lithium zinc phosphide LiZnP (space group F-43m, #216), (111) plane strained biaxially by -3% by PBEsol+D3 => strain energy 15.51 meV per atom, average in-plane stress (tensile positive) -5.820 GPa
ordered AlP₀.₅As₀.₅ (space group R3m, #160), (0001) plane strained biaxially by +2.25% by GFN1-xTB (tight binding) => strain energy 9.326 meV per atom, average in-plane stress (tensile positive) 2.984 GPa
NaCl-type InP, (110) plane strained biaxially by +0.5% by CHGNet 0.3.0 (machine-learned potential) => strain energy 0.342 meV per atom, average in-plane stress (tensile positive) 0.534 GPa
GaBNAs (space group P-6m2), -1% biaxial strain in the (0001) plane by PET-OMAD-S+D3(BJ) (machine-learned potential) (remark: doubtful: it relaxed to a cell whose proportions differ from the given one's by over 8%) => strain energy 5.050 meV per atom, average in-plane stress (tensile positive) -5.545 GPa
ordered GaP₀.₅Sb₀.₅ (space group R3m, #160), (0001) plane strained biaxially by +1.2% by r2SCAN+rVV10 => strain energy 3.195 meV per atom, average in-plane stress (tensile positive) 1.736 GPa
In4NSbPAs (space group Cm), +0.75% uniaxial strain along [010] by DFT-r2SCAN => strain energy 0.365 meV per atom, σ_uniaxial (tensile > 0) 0.619 GPa
AuAg₃TeSe (space group R3, #146), (0001) plane strained biaxially by -1.6% by PET-MAD-S 1.6 (machine-learned potential) => strain energy 2.867 meV per atom, average in-plane stress (tensile positive) -1.183 GPa
tetragonal WCaO₄, +1% uniaxial strain parallel to [001] by DFT-PBEsol => strain energy 0.424 meV per atom, σ_uniaxial (tensile > 0) 1.067 GPa
lead oxide PbO₂ (space group I4/m, #87), -4.5% uniaxial strain parallel to [110] by CHGNet 0.3.0 (machine-learned potential) => strain energy -0.169 meV per atom, σ_uniaxial (tensile > 0) -0.430 GPa
fcc Ir, (111) plane strained biaxially by -0.8% by MEAM (force field) => strain energy 4.811 meV per atom, average in-plane stress (tensile positive) -6.953 GPa
RbGeSbBr₆ (space group P312, #149), +2% uniaxial strain parallel to [0001] by SevenNet-l3i5 (machine-learned potential) => strain energy 0.320 meV per atom, σ_uniaxial (tensile > 0) 0.121 GPa
copper vanadium oxide CuV₂O₆ (space group P-1, #2), uniaxially strained by +1% along [001], zero transverse strain by MACE-MPA-0+D3(BJ) (machine-learned potential) => strain energy 0.385 meV per atom, σ_uniaxial (tensile > 0) 1.014 GPa
potassium tin selenide K₂SnSe₃ (space group P-1, #2), (001) plane strained biaxially by -1% by PET-OMAD-S (machine-learned potential) => strain energy 0.439 meV per atom, average in-plane stress (tensile positive) -0.215 GPa
In₆P₃AsSb₂ (space group P3m1, #156), uniaxially strained by -1.5% along [1-100], zero transverse strain by SG4 => strain energy 1.726 meV per atom, σ_uniaxial (tensile > 0) -1.346 GPa
In₃AgSb₂Te₂ (space group P-4m2, #115), +3% biaxial strain parallel to (001), zero out-of-plane strain by PET-OMAD-S+D3(BJ) (machine-learned potential) => strain energy 16.64 meV per atom, average in-plane stress (tensile positive) 2.643 GPa
ordered MgS₀.₂₅Se₀.₇₅ (space group Pm-3m, #221), -0.5% uniaxial strain parallel to [001] by DFT-PBEsol => strain energy 0.189 meV per atom, σ_uniaxial (tensile > 0) -0.602 GPa